Computed values

## SiC (F-43m), (111) coherent twin boundary, rotational twin, in-plane biaxial tension, ε = +2%
HSE06 on r²SCAN geometries results
remark: not checked against measurements
planar fault energy: 4.7 mJ/m²

## GaAs (P63mc), I3 (T2) fault on the (0001) plane
LDA on r²SCAN geometries results
remark: not checked against measurements
planar fault energy: -58.7 mJ/m²

## ZnO (P63mc), IDB*-type inversion domain boundary on the (10-10) plane, 2% biaxial tensile strain in the plane
HSE06 on r²SCAN geometries results
remark: not checked against measurements
planar fault energy: 106 mJ/m²

## Ti (P63/mmc), (0001) intrinsic stacking fault with ...ABABCBCB... stacking
DFT (r2SCAN) results
remark: not checked against measurements
planar fault energy: 186 mJ/m²
unrelaxed fault energy: 190 mJ/m²

## ZnS (F-43m), (111) coherent twin boundary, rotation twin, hole density of 2×10²⁰ /cm³ in the valence band
HSE06 on r²SCAN geometries results
remark: not checked against measurements; the cell has little or no gap
planar fault energy: 2.4 mJ/m²

## Sc (P63/mmc), I3 (T2) fault on the (0001) plane
PBEsol on r²SCAN geometries results
remark: not checked against measurements
planar fault energy: 158 mJ/m²

## Ge (Fd-3m), intrinsic stacking fault on (111), with 2×10²⁰ free electrons per cm³
LDA on r²SCAN geometries results
remark: not checked against measurements
planar fault energy: 71.4 mJ/m²

## InAs (P63mc), I3 (T2) fault on the (0001) plane
LDA on r²SCAN geometries results
remark: not checked against measurements
planar fault energy: -36.3 mJ/m²

## GaN (P63mc), IDB*-type inversion domain boundary on the (10-10) plane, n = 10×10²⁰ cm⁻³
DFT (r2SCAN) results
remark: not checked against measurements
planar fault energy: 328 mJ/m²

## InN (P63mc), inversion domain boundary of the type IDB* on (10-10), under 3% compressive strain along the plane's normal, counting the work against that constant stress
LDA on r²SCAN geometries results
remark: not checked against measurements
planar fault energy: 269 mJ/m²

## CuPd (Pm-3m), antiphase boundary on (110), with a shift of 1/2[1-11], after sliding sideways from the ideal structure
RPBE on r²SCAN geometries results
remark: the same calculation in r2SCAN missed its lab check
planar fault energy: 129 mJ/m²

## BN (F-43m), intrinsic stacking fault (ISF) on (111), n = 10×10²⁰ cm⁻³
LDA on r²SCAN geometries results
remark: not checked against measurements
planar fault energy: 253 mJ/m²

## CdSe (P63mc), four-layer cubic inclusion on (0001), both boundaries taken together
LDA on r²SCAN geometries results
remark: not checked against measurements
planar fault energy: -12.0 mJ/m²

## Os (P63/mmc), deformation-type intrinsic stacking fault (I2) on (0001), normal strain of +3% across the plane (positive = tensile), σ⊥ held at the resulting value and its work included
RPBE on r²SCAN geometries results
remark: not checked against measurements
planar fault energy: 513 mJ/m²

## AlSb (F-43m), anti-phase boundary on the (110) plane, hole concentration 10×10²⁰ cm⁻³
LDA on r²SCAN geometries results
remark: not checked against measurements
planar fault energy: 353 mJ/m²

## BAs (F-43m), intrinsic stacking fault (ISF) on (111), hole concentration 10×10²⁰ cm⁻³
HSE06 on r²SCAN geometries results
remark: not checked against measurements
planar fault energy: 46.7 mJ/m²